Calculations on S on O's site in Li2W2O7 (space group P-1) (site 2i at 0.08 0.71 0.87, in the growth that favours it most) with r2SCAN with HSE06 band edges (remark: further charges may be stable) yield a midgap formation energy of 1.08 eV. With r2SCAN with HSE06 band edges, we obtain for nickel incorporated on the magnesium sublattice in tetragonal Ca2Mg2GeSi (space group P4mm) (Δμ at the growth limit of lowest defect ΔH_f) a midgap formation energy of 1.35 eV. With r2SCAN with HSE06 band edges, we obtain for terbium incorporated on the rubidium sublattice in monoclinic rubidium dihydrogen phosphite (space group P21/c) (Wyckoff position 4e at (0.05, 0.02, 0.23), chemical potentials fixed by the host's decomposition products) (remark: further charges may be stable) a midgap formation energy of 2.60 eV. With r2SCAN with HSE06 band edges, we obtain for carbon incorporated on the oxygen sublattice in beta-sodium gallate (4a site (0.04, 0.59, 0.36), most favorable growth conditions for the defect) (remark: further charges may be stable) a midgap formation energy of 3.86 eV. Calculations on lithium incorporated on the magnesium sublattice in tetragonal MgHgSn2As4 (space group I-4) (Δμ at the growth limit of lowest defect ΔH_f) with r2SCAN+rVV10 with HSE06 band edges yield a midgap formation energy of 0.59 eV. With r2SCAN with HSE06 band edges, we obtain for an yttrium self-interstitial in A-type yttria (space group P-3m1) (Δμ at the growth limit of lowest defect ΔH_f) a midgap formation energy of 1.04 eV. With r2SCAN with HSE06 band edges, we obtain for antisite yttrium on the calcium sublattice in orthorhombic CaY2O4 (space group Cmcm) (Δμ at the growth limit of lowest defect ΔH_f) (remark: further charges may be stable) a midgap formation energy of -2.18 eV. Calculations on a sulfur vacancy defect in orthorhombic Bi4Cu4S9 (space group Pnma) (4c site (0.19, 0.25, 0.25), most favorable growth conditions for this defect) with r2SCAN with HSE06 band edges (remark: further charges may be stable) yield a midgap formation energy of 0.61 eV. Calculations on an oxygen vacancy defect in rhombohedral BaZn3V2O8(OH)2 (space group R-3m) (18h site at (0.16, 0.84, 0.56), under the most favorable growth conditions for the defect) with r2SCAN with HSE06 band edges (remark: further charges may be stable; By its imaginary polar vibration the perfect crystal would distort at 0 K, and these numbers are for the undistorted form) yield a midgap formation energy of 1.42 eV. Calculations on barium incorporated on the potassium sublattice in monoclinic K3NaTh2O6 (space group C2/c) (8f position, fractional coordinates 0.23, 0.08, 0.5, synthesis conditions most favouring the defect) with r2SCAN with HSE06 band edges (remark: further charges may be stable) yield a midgap formation energy of -0.41 eV. With r2SCAN+rVV10 with HSE06 band edges, we obtain for Se on Zn's site in Cd3ZnSe4 (space group P-43m) (in the growth that favours it most) (remark: further charges may be stable) a midgap formation energy of 1.55 eV. With r2SCAN+rVV10 with HSE06 band edges, we obtain for beryllium incorporated on the boron sublattice in trigonal SnB2O3F2 (space group P31m) (Δμ at the growth limit of lowest defect ΔH_f) (remark: further charges may be stable) a midgap formation energy of -0.14 eV.